Task: estimate the SevenNet-l3i5 (machine-learned potential) result for Ca2Zr2PbGeO10 in P1 (remark: doubtful: the cell and its end members may not have kept one structure).
Answer: energy of mixing from CaZrGeO5 and CaZrPbO5 in the P-1 structure 21.74 meV/atom